Simulation summary

formula & symmetry & system & method & remark & result \\
\hline
single Sn atom adsorbed on monolayer WSe₂ & - & - & transition-state theory on PBEsol with r²SCAN+rVV10's prefactor & the same calculation in r2SCAN+rVV10 missed its lab check on barriers & hopping rate per path in the easiest direction at 25 °C 8.5e+07 s⁻¹; hopping rate per path in the easiest direction at 100 °C 4.6e+08 s⁻¹; hopping rate per path in the easiest direction at 250 °C 3.1e+09 s⁻¹; hopping rate per path in the easiest direction at 400 °C 9.1e+09 s⁻¹ \\
zinc blende BP & F4̄3m, cubic & Ca incorporated on the B sublattice & r²SCAN & - & shortest Ca–P separation, defect charge +1 2.37 Å; Ca dopant offset from the lattice site at q = +1 0.85 Å; shortest Ca–P separation, defect charge 0 2.40 Å; Ca dopant offset from the lattice site at q = 0 0.84 Å; shortest Ca–P separation, defect charge -1 2.45 Å; Ca dopant offset from the lattice site at q = -1 0.84 Å \\
amorphous GaZnO_x (Ga/Zn = 1/5) & - & Ga atom (bonded to 4 O at 1.82 to 1.89 Å) (the lower in coupling of 2 such), defect-free, quenched sample 5 & LAK on r²SCAN geometries & such values missed their lab check; a learned potential made the glass & ⁷¹Ga C_Q -13.7 MHz \\
diamond(100)-(2×1), with one H on each dimer atom & - & etch step (*C)2(*CH)CH + HF(g) → (*C)(*CH)CHF + *CH (HF breaking the C-C back bond), 1.01 nm² cell & HSE06-D3(BJ)//r²SCAN+rVV10 with a CCSD(T) cluster correction & not checked against measurements & adsorption energy E_ads before reaction (negative = exothermic) -0.08 eV; product energy minus the sum of the isolated reactant energies 3.51 eV \\
substitutionally doped 2H-WSe₂ (P63/mmc, O on Se, site fraction 6.25%, N_O = 2.0×10²¹ cm⁻³) & - & bulk layered crystal, periodic array of neutral dopants, at the undoped r2SCAN+rVV10 lattice, no spin-orbit coupling & HSE06 on r²SCAN+rVV10 geometries & not checked against measurements & doping-induced energy shift of the fourth-lowest CBM-derived level 0.298 eV; weight in the spectral function of the fourth-lowest split conduction-band-edge level 19 % \\
inward hopping of F at the Sc termination of ScSi(010) & - & axes c < a < b, the most weakly bound atom of an adsorbed layer of 10.3 F atoms/nm² (6 per cell), with the others left on the surface, from its most stable site up to 2.15 Å deep to that 2.15 to 4.3 Å deep & BEEF-vdW + harmonic transition-state theory on rescaled rev-vdW-DF2 geometries and vibrations & not checked against measurements; metastable, as a structure with another adatom moved lies lower; a whole plane shifted sideways, so it may depend on the slab's size; a lower minimum on the outer side makes the barrier from there higher; the saddle leads to a state with a displaced host atom; the saddle leads to a state with another adatom moved & decimal logarithm of the rate constant k in reciprocal seconds at 200 °C -1.3; decimal logarithm of the rate constant k in reciprocal seconds at 300 °C 1.1; decimal logarithm of the rate constant k in reciprocal seconds at 400 °C 2.8 \\
AlN & - & defect pair of C incorporated on the N sublattice and Be incorporated on the Al sublattice, charge +1, spin 1/2, about Cs symmetry, nucleus: Al with 4 N at 1.87 to 2.02 Å, 3.0 Å from the atom with the most spin, mean of 2 alike & r²SCAN on HSE06 geometries & this charge is never the stable one & ²⁷Al nuclear quadrupole coupling constant (NQCC) 9.06 MHz; net unpaired spin inside the atomic Voronoi polyhedron 0.017 electrons \\
4H-SiC & P6₃mc, hexagonal & defect pair of the F interstitial and B incorporated on the C sublattice, 4H polytype, charge +1, Cs symmetry & PBEsol at r²SCAN's lattice & - & bond length r(B–F) in the defect centre 1.438 Å \\
an As dangling bond (backed by two Ga and one Al) with added NH2 near the interface of Al2O3 on As-terminated GaAs(001) & - & 1.0 Å into the GaAs from interface 2, the lower As-terminated (001) face of GaAs against Al2O3 & HSE & one site in one model; one charge is only metastable; a lower structure may be missing; the passivant also bonds to other atoms; includes a wider rearrangement of the stack; this method missed its lab check & +2/0 trap level above the GaAs valence band edge -0.76 eV; +1/0 trap level above the GaAs valence band edge -1.57 eV \\
monoclinic HfO₂ & P2₁/c, monoclinic & defect pair of the O self-interstitial and the H interstitial, net spin 1 μB at charge -2 and 0 μB at charge -3, in a metastable form at charge -3 & HISS & one charge is never the lowest (negative U); the pair isn't bound at some charges; one vibration describes it poorly; the host also self-traps holes; such values missed their lab check & PL FWHM (0 K, hole capture, initial charge -3) 0.44 eV \\
amorphous InZnO_x (In/Zn = 1/2) & - & O atom (bonded to 1 In and 3 Zn; 3.31 Å from the defect) at an O vacancy holding one H (charge +1; as H on metal; the missing O was bonded to 2 In and 2 Zn; nearest metals Zn at 1.9 Å, In at 2.3 Å, Zn at 2.6 Å, In at 2.7 Å and Zn at 3.1 Å) & LAK on r²SCAN geometries & such values missed their lab check; a learned potential made the glass & oxygen-17 quadrupolar coupling C_Q -2.30 MHz \\
Al₃Sc & Pm3̄m, cubic & Sb incorporated on the Sc sublattice & r²SCAN & not checked against measurements & dissolution energy of Sb with elemental bulk Sb and Sc as reference states 4.44 eV \\
the aqueous cleavage of the Si-O bond of Si(CH3)(OH)2-OSi(OH)3 (a cluster model of a low-k organosilicate) by HF with HCl & - & 3 further explicit waters, etchant at 1 mol/L, its parts already together, an alternative to the lowest path found, associative path & ωB97M-V/SMD//B3LYP-D4 & this method missed its lab check & effective activation Gibbs energy at 25 °C (maximum rise above the lowest preceding minimum, reactants included) 53.6 kJ/mol \\
amorphous In-Ga-Zn oxide (In:Ga:Zn = 3:2:1) & - & O atom (of a hydroxyl; neighbours Ga at 1.95 Å (which has 4 O), In at 2.20 Å (5 O), In at 2.35 Å (6 O); H at 0.990 Å; 0.99 Å from the defect) at interstitial H (charge +1; as a hydroxyl; nearest metals Ga at 2.4 Å, In at 2.5 Å, In at 2.8 Å, In at 2.9 Å and In at 3.0 Å), 1 eV broadening, energy scale calibrated to ZnO's measured peak & LAK with a full core hole on r²SCAN geometries & such values missed their lab check; a learned potential made the glass & onset energy of the oxygen K-edge NEXAFS spectrum at the 0.25 Mb level 534.03 eV; O K-edge XAS centroid (528–548 eV) 539.60 eV; energy of the sole O K-edge XANES peak 537.1 eV \\
Ir(100) + 10.2 N/nm² (adsorbed on the bare surface) & - & reaction NH3(g) → N(surface) + 3/2 H2(g), 1.18 nm² cell & r²SCAN+rVV10 & this method missed its lab check; a rebuilt layer, which a real surface needn't reach & mean energy change of the reaction on going from zero to this coverage 1.02 eV \\
sphalerite-type Zn₀.₆₇Mg₀.₃₃O with Se on 8.33% of the anion positions & - & stress-free, one quasi-random Zn32Mg16O44Se4 cell & r²SCAN+rVV10 & not checked against measurements & unit-cell dimension a 4.627 Å \\
amorphous Ga2O3 & - & Ga atom (bonded to 5 O; 3.41 Å from the defect) at interstitial H (charge -1; as a hydroxyl; nearest metals Ga at 2.5 Å, Ga at 2.6 Å, Ga at 2.9 Å, Ga at 3.2 Å and Ga at 3.2 Å) & r²SCAN & not checked against measurements; a learned potential made the glass; it may ionize in a larger cell; metals trap two of the electrons; without the cell's charged background, about 0.2 eV higher per unit of positive charge; with the core hole its sign may differ & initial-state chemical shift of the Ga 1s binding energy from its mean in the defect-free film 0.02 eV; initial-state Ga 1s core-level binding energy shift relative to the same atom in the defect-free structure 0.00 eV \\
vapor-phase oxidative addition (OA) step CuCl + GeH₄ → CuH(GeH₃)Cl & - & - & transition-state theory with Eckart tunneling on r²SCAN-D4//ωB97X-D3(BJ) & the same calculation in ωB97M-V missed its lab check on rates; needs a change of spin, so may be far slower; may be far slower at low pressure; a path in another spin may be far faster & log10 k (k in cm³ molecule⁻¹ s⁻¹, 100 °C, triplet path, high-pressure limit) -36.0; log10 k (k in cm³ molecule⁻¹ s⁻¹, 200 °C, triplet path, high-pressure limit) -30.6; log10 k (k in cm³ molecule⁻¹ s⁻¹, 300 °C, triplet path, high-pressure limit) -27.1; log10 k (k in cm³ molecule⁻¹ s⁻¹, 400 °C, triplet path, high-pressure limit) -24.5 \\
interstitial hydrogen close to the interface of o-Hf₀.₅Zr₀.₅O₂(100) with amorphous Al₂O₃ & - & 2.1 Å into the amorphous Al2O3 from interface 2, bonded to 1 O at charge +1, bonded to 1 Al at charge -1 & HISS & one site in one model; the same calculation in HSE06 missed its lab check & CTL (+1/-1) relative to the o-Hf₀.₅Zr₀.₅O₂ VBM 4.60 eV \\
attack of aqueous HF₂⁻ on the SiGe cluster model SiF₃-Si(SiH₃)₂GeH₃ with cleavage of the Si–Si bond & - & 3 further explicit waters, etchant at 1 mol/L, associative path & LC-ωPBE-D3(BJ)/SMD//B3LYP-D4 & this method missed its lab check & effective activation Gibbs energy at 25 °C (maximum rise above the lowest preceding minimum, reactants included) 53.1 kJ/mol; log10 k (Eyring, per bond, k in s⁻¹, 25 °C, 1 M etchant) 3.5 \\
HfSiO₄ & I4₁/amd, tetragonal & defect pair of N incorporated on the O sublattice and B incorporated on the Si sublattice, charge +3, spin 1/2, about C1 symmetry, nucleus: O with 1 N at 1.17 Å and 2 Hf at 2.43 to 2.59 Å, 1.17 Å from the atom with the most spin & HSE & - & isotropic ¹⁷O hyperfine constant A_iso -11.4 MHz; ¹⁷O dipolar hyperfine coupling T (A∥ = a_iso + 2T) -45.2 MHz; ¹⁷O nuclear quadrupole coupling e²Qq/h 7.49 MHz; EFG asymmetry parameter η 0.09; net unpaired spin inside the atomic Voronoi polyhedron 0.223 electrons; site-projected net spin of s character (PAW sphere) 0.002 electrons \\
reactant complex of the gas-phase abstraction Cu(dmap)2 + OH → Cu(CH3N(CH2)CH2CH(CH3)O)(dmap) + H2O & - & singlet; dmap: 1-dimethylamino-2-propoxide & ωB97M-V//ωB97X-D3(BJ) & not checked against measurements & ΔH_298 with respect to the isolated reactants -83.7 kJ/mol \\
O vacancy with 2 N in place of 2 O beside it near the interface of amorphous HfO2 on monolayer MoS2 & - & 1.1 Å into the amorphous HfO2 from interface 1 & HSE06+D3(BJ) & one site in one model & net spin moment, q = +1 1 μ_B; largest Hirshfeld atomic magnetic moment, on N, in charge state +1 0.72 μ_B \\
Ge(100)-(2×1), with one OH and one H on each dimer, and every OH on the same side of the row & - & C atom (in C2H5Zn; bonded to 2 H, C and Zn) of the adsorbed product of the step O-H* + ZnEt2 → O-ZnEt* + C2H6, coverage 0.78 per nm² & PBEsol ΔSCF on r²SCAN+rVV10 geometries & its lab check passed, but had no case like this; the product may have lower forms & C 1s BE (vs. E_vac of the adsorbate-free surface, one-point calibration to experiment) 288.58 eV \\
Si–Si bond scission by HF₂⁻ in water for the silicon model cluster SiF₃–SiH₂SiH₃ & - & 3 further explicit waters, etchant at 1 mol/L, associative path & ωB97M-V/SMD//B3LYP-D4 & this method missed its lab check & ΔE_el(separated reactants → reactant complex) -39.6 kJ/mol; relative electronic energy of the first intermediate (adduct, separated reactants = 0) -81.1 kJ/mol; ΔE(TS2) relative to separated reactants, Si-F bond formation with H transfer -65.0 kJ/mol; INT2 (adduct) electronic energy relative to infinitely separated reactants -90.3 kJ/mol; electronic energy of the third transition state relative to the separated reactants (Si-Si breaks and H transfer) -34.6 kJ/mol; relative electronic energy of the product complex (separated reactants set to zero) -226.8 kJ/mol \\
amorphous In-Ga-Zn oxide (In:Ga:Zn = 1:3:2) & - & In atom (bonded to 5 O; 2.54 Å from the defect) at interstitial H (charge +1; as a hydroxyl; nearest metals Ga at 2.4 Å, In at 2.5 Å, In at 2.5 Å, Zn at 2.7 Å and Ga at 2.9 Å) & LAK on r²SCAN geometries & such values missed their lab check, which had only other elements; a learned potential made the glass & indium-115 quadrupolar coupling C_Q -245 MHz \\
MgO & - & Ti incorporated on the Mg sublattice, charge +1, spin 1/2, about D4h symmetry, nucleus: O with 6 Mg at 2.08 to 2.11 Å, 4.7 Å from the atom with the most spin, mean of 8 alike & HSE & - & principal component of A(¹⁷O) with the smallest absolute value -0.25 MHz; oxygen-17 hyperfine interaction tensor eigenvalue with the middle absolute value -0.26 MHz; largest-magnitude principal value of the ¹⁷O hyperfine tensor -0.76 MHz; core-polarization contribution to the ¹⁷O isotropic hyperfine coupling constant 0.05 MHz \\
reaction Ru(C6H6)(chd)* → Ru(cyclo[CH2CHCHCHCHCH])(C6H6)* + H* on Al-terminated RuAl(100) precovered with 14.9 Al per nm² & - & 1.61 nm² cell, chd: 1,3-cyclohexadiene & r²SCAN+rVV10//rev-vdW-DF2 & the same calculation in rev-vdW-DF2 missed its lab check on clean surfaces' barriers; the barrier may be too high, as the path starts above the reactants' lowest state; the layer is metastable; the barrier may be too low, as DFT didn't follow the whole path & forward activation barrier from the adsorbed reactant 0.66 eV; apparent activation barrier, referenced to the gas-phase reactant -0.15 eV; coverage-induced shift of the transition-state energy from its clean-surface value, both relative to the gas phase -0.45 eV \\
P21/c Hf₀.₅Zr₀.₅O₂ with S substituting for 1.56% of the anions & - & stress-free, one quasi-random Hf16Zr16O63S cell & HSE & - & average low-frequency dielectric constant at constant strain 18.8; lowest principal static dielectric constant at constant strain 15.8; middle principal static relative permittivity at fixed strain 19.5; highest principal component of the static clamped-strain permittivity 21.3 \\
the reaction Ni(CH2CHCH2)(Cp)* → Ni(CH2CHCH)(Cp)* + H* on Ni-terminated δ-Ni2Si(100) (axes b < a < c) precovered with 5.7 CH3 per nm² & - & 1.05 nm² cell & r²SCAN+rVV10//rev-vdW-DF2 & the same calculation in rev-vdW-DF2 missed its lab check on clean surfaces' barriers; the layer rearranges into a higher form than its reference, and a lower one may exist; it binds differently on the clean surface & coverage-induced shift of the transition-state energy from its clean-surface value, both relative to the gas phase 3.34 eV \\
adsorbate-free Ru(0001) & - & band of the antisymmetric C-H stretch of CH3 bonded to N (2 modes per cell) at the reacting site after the step SiMe3* → SiMe2* + Me* (earlier: SiMe3(NMe2) dissociates at its bond to NMe2), 1.0 nm² cell & rev-vdW-DF2 & such values missed their lab check in r2SCAN+rVV10; the product may have lower forms & intensity-weighted harmonic frequency ΣI_iω_i/ΣI_i 2935 cm^-1 \\
gaseous BMe3(NHMe2) & - & name: (dimethylamine)trimethylboron & ωB97X-D3(BJ) & - & B–C distance (center to ligand) 1.628 Å; distance between B and N 1.707 Å; smallest carbon–boron–carbon angle 111 degrees; θ_max(C–B–C) 113 degrees; smallest angle subtended at boron by its carbon and nitrogen neighbours 105 degrees; maximum C–B–N valence angle 108 degrees \\